DFT results

formula, symmetry, theory, remark, surface formation energy [J/m2]
Mg3Al9O15N (001), No. 6, r2SCAN meta-GGA, may be polar, 1.82